Ba2SrY3Ag3Sn3 [Imm2, #44] (ε_biax = +1% in the (100) plane) was studied in HSE, where its volume equals 30.1 Å³ per atom.
Within GGA-PBEsol, OsP [Pnma] is found to have a formation energy of -0.24 eV per atom.